DFT results

Q: What does RPBE at r2SCAN's lattice give for the O_{i}-Sb_{Si} complex in diamond cubic Si (charge +1, C1 but nearly Cs symmetry, local vibrational mode: the 2nd highest of 2, mostly of atoms other than the defect's O)?
A: The harmonic mode frequency ω (64-site supercell, Brillouin zone sampled at one point) is 607 cm⁻¹.

Q: What does r2SCAN+rVV10 give for a gain peak (mostly the O-H stretch of hydrogen-bonded OH bonded to Si; the lower in wavenumber of 2 such) in the infrared difference spectrum (after less before, reacting groups only, field normal to the surface, 20 cm-1 line width) of the step O-SiHCl2* + H2O → O-SiHCl(OH)* + HCl (earlier: SiHCl3 binds at O-H and loses Cl as HCl) on amorphous SiO2 surface carrying 4.1 × 10¹⁴ OH/cm² (slab model with a cell area of 1.5 nm²) (remark: such values missed their lab check in r2SCAN+rVV10; one small patch, and a learned potential made the glass; the product may have lower forms)?
A: The band position (harmonic approximation) is 3212 cm⁻¹.